Simulation summary

- RuH(PF2)2(PF3)2* → Ru(PF2)2(PF3)2* + H* on Ru(0001): optB88-vdW//rev-vdW-DF2 (remark: the same calculation in rev-vdW-DF2 missed its lab check; a bond is so stretched that an adsorbate may be little more than its pieces) activation barrier from the adsorbed reactant 0.06 eV